Simulation summary

Calculations on the reaction Ir(cod)Cp(g) + 67/4 O2(g) → Ir(s) + 12 CO2(g) + CO(g) + 17/2 H2O(g) (cod: 1,5-cyclooctadiene) with optB88-vdW//rev-vdW-DF2 (remark: this method missed its lab check, putting depositions too far uphill) yield an electronic reaction energy of -69.13 eV, a reaction free energy with each gas at 1 bar (200 °C) of -71.34 eV, a reaction free energy with each gas at 1 bar (300 °C) of -71.88 eV and a reaction free energy with each gas at 1 bar (400 °C) of -72.42 eV.
With HSE06 ΔSCF on r²SCAN+rVV10 geometries, we obtain for a surface O atom (bonded to 2 Ti, and to Ta of the adsorbate; 0.1 Å above the adsorbate-free surface's top heavy atom) beside intact adsorbed TaCl5 on bare anatase TiO2(101) (coverage 0.86 per nm²) (remark: its lab check passed, but had no case like this) a core-level O 1s binding energy (from the vacuum level of the adsorbate-free surface, calibrated to one measured line) of 536.26 eV and a core-level O 1s binding-energy shift (relative to the substrate's own line) of 0.61 eV.
With DFT (PBEsol), we obtain for Nb on Mo's site next to O on S's site in 2H-MoS2 (P63/mmc) (2H polytype, at the measured lattice, charge -1, Cs symmetry) a mean distance from O to 2 Mo neighbours (for the defect's O) of 2.059 Å.
Calculations on an O atom (neighbours Ga at 2.01 Å (which has 4 O), In at 2.17 Å (5 O), In at 2.19 Å (6 O), In at 2.22 Å (5 O); 1.63 Å from the defect) at an O vacancy (charge +2; the missing O was bonded to 4 In; nearest metals In at 2.1 Å, In at 2.2 Å, In at 2.2 Å, In at 2.2 Å and Ga at 3.4 Å) in amorphous ternary oxide containing indium and gallium in a mole ratio of 1 to 1 with LAK ΔSCF on r²SCAN geometries (remark: not checked against measurements; a learned potential made the glass; without the cell's charged background, about 0.2 eV higher per unit of positive charge) yield a core-level O 1s binding-energy shift (relative to its element's mean in the defect-free film) of 0.63 eV.
With r²SCAN+rVV10, we obtain for the reaction P-O + HBr → P-Br + H-O of one molecule with one P-O bond in phosphosilicate glass (PSG) with P:Si = 1:8 (Si₃₂P₄O₇₄ model) (one representative 1.54 Å P–O bond in a 157° P–O–Si linkage, with 4 O ligands on the attacked P and 1 P and 1 Si on the leaving O) (remark: the glass is a bond-switching model) a zero-point correction to the energy of the molecule beside the bond before it reacts (relative to the free gas and the empty glass) of 0.04 eV and a zero-point correction to the reaction energy (from the free gas and the empty glass) of 0.15 eV.
Calculations on the gas-phase ligand exchange AlH(CH3)2 + Si(CH3)3(N(CH3)2) → Al(N(CH3)2)(CH3)2 + SiH(CH3)3 with PW6B95-D3(BJ)//ωB97X-D3(BJ) (remark: not checked against measurements) yield an activation enthalpy at 298 K (from separated reactants, singlet path) of -20.6 kJ/mol.
Calculations on a C atom (bonded to 2 H, N and C; C-N 1.50 Å, C-C 1.52 Å; one of 2 alike) of intact adsorbed SiH2(NEt2)2 on OH-terminated amorphous InGaZnO₄ (6.9 OH nm⁻²) (adsorption density 0.43 nm⁻²) with r²SCAN+rVV10 (remark: one small patch, and a learned potential made the glass; the surface is metastable, as it has a lower form; at best metastable, as a reacted form is lower; a bond of the surface opens) yield a shortest bond length C-H of 1.09 Å, a longest bond length C-H of 1.10 Å and a height above the adsorbate-free surface's top heavy atom of 1.4 Å.
With PBEsol on HSE06 geometries, we obtain for a substitutional Ir impurity at the Al site in 2H-aluminum nitride (charge -2, spin 1, about C3v symmetry, nucleus: Al with 4 N at 1.82 to 1.91 Å, 3.48 Å from the atom with the most spin, mean of 3 alike) (remark: the isotropic part lacks core polarization) an isotropic ²⁷Al hyperfine coupling a of -2.53 MHz and an axial ²⁷Al hyperfine coupling b (A∥ = a + 2b) of 0.30 MHz.
With HSE06 on r²SCAN geometries, we obtain for a Ga atom (bonded to 5 O at 1.86 to 2.02 Å) in amorphous InGaZnO_x (In/Ga/Zn molar ratio 2/3/1) (pristine structure from quench run 6) (remark: such values missed their lab check; a learned potential made the glass) a quadrupole coupling C_Q of ⁷¹Ga of -12.0 MHz.
With HSE06-D3(BJ)//r²SCAN+rVV10, we obtain for the etch step (*N)3SiF + HF(g) → (*N)2SiF2 + *NH (HF breaking the Si-N back bond, with a neighbouring group of the surface as the proton's relay) on Si₃N₄ (amorphous, surface NH₂: 4.3 nm⁻², surface NH: 4.3 nm⁻²) (Si center, neighbors before reaction F (1.61 Å), N (1.74 Å), N (1.74 Å) and N (1.75 Å), scission of the 1.74 Å bond, 1.16 nm² cell) (remark: r2SCAN+rVV10 missed its lab check on barriers; a higher saddle may lie on the way; a proton is already shared or passed in the adsorbed state; its edge-sharing tetrahedra may be unusually reactive; one patch of a glass that a learned potential made; one site of one small amorphous model; the saddle covers only a later part of the step; the surface is metastable, as it has a lower form) an activation barrier (from the adsorbed state) of 1.99 eV.
Calculations on a Ga vacancy near the interface of pseudomorphic Al0.25Ga0.75N on GaN(0001) (3.6 Å into the GaN from interface 1, the Ga face, (0001), of GaN against Al0.25Ga0.75N, at a site bonded to 4 N) with TASK (remark: one site in one model; one charge is only metastable; the defect moves or rebonds away from this site; a broken-symmetry spin state; the same calculation in HSE06 missed its lab check) yield a transition level above valence band of GaN (+2/+1) of -0.34 eV.
With HISS + one-dimensional multiphonon theory with HSE06 coupling, we obtain for an interstitial Ta atom in α-gallium nitride (total magnetization (μB): 0 for q = +5, 1 for q = +4) (remark: the same atoms are lower as another defect; an unsure charge correction; other routes probably dominate; the repulsion is overstated; such values missed their lab check badly, and real capture can be far faster) a direct multiphonon capture cross-section at 300 K (hole capture at charge +4) of 4.9e-24 cm².